Calculated properties

palladium thiophosphate [P-3m1] was studied in r2SCAN+rVV10, where its magnetization M equals 0.0 μB/atom.
Within r2SCAN+rVV10, Mg2NbN2 [P-3m1] is found to have a magnetization M of 0.0 μB/atom.